Simulation summary

We ran SCAN on NiAs-type CrSb (magnetic moments reversed on every other (10-10) plane) (remark: doubtful: it includes the strain energy of another functional's geometry) and found that its energy difference ΔE relative to the ferromagnetically initialised solution is 30.66 meV per Cr atom.
We ran PBE+U on spinel CdCr2O4 (space group Fd-3m) (no spin) (remark: doubtful: it includes the strain energy of another functional's geometry) and found that its energy difference ΔE relative to the ferromagnetically initialised solution is 3367 meV per Cr atom.
We ran GGA-PBEsol on magnesium cadmium chromium selenide (MgCdCr4Se8) (space group No. 216) (treated as non-magnetic) and found that its energy difference ΔE relative to the ferromagnetically initialised solution is 871.1 meV per Cr atom.
When AuInCr4S8 (space group F-43m) (spins alternating (001) planes) is calculated with r²SCAN (remark: doubtful: it includes the strain energy of another functional's geometry), the energy difference ΔE relative to the ferromagnetically initialised solution is 58.68 meV per Cr atom.